cubic LaIn3 in No. 221 by GGA-PBE → E_form -0.5 eV atom⁻¹ [expt.: formation enthalpy = -49.94 kcal/mol (AuCu3 type, 298 K, DTA)]
chalcopyrite CdSnAs2 in I-42d by PET-MAD-S 1.6+D3(BJ) (machine-learned potential) → E_form -0.2 eV atom⁻¹ [expt.: formation enthalpy = -60.7 kJ/mol]
orthorhombic TiPtGe2 in No. 31 by PET-MAD-S 1.6 (machine-learned potential) → E_form -0.5 eV atom⁻¹
rhombohedral InAlAsBi in No. 160 by r2SCAN+D3(BJ) → E_form -0.2 eV atom⁻¹
Cs2TeCl6 in Fm-3m by LDA → E_form -1.5 eV atom⁻¹
orthorhombic PtSn4 in No. 68 by PET-MAD-S 1.6 (machine-learned potential) → E_form -0.2 eV atom⁻¹
rhombohedral In2GaAlO6 in No. 146 by GGA-PBE → E_form -1.9 eV atom⁻¹
PrScAgZn in P4mm by r²SCAN (remark: doubtful: it includes the strain energy of another functional's geometry) → E_form -0.3 eV atom⁻¹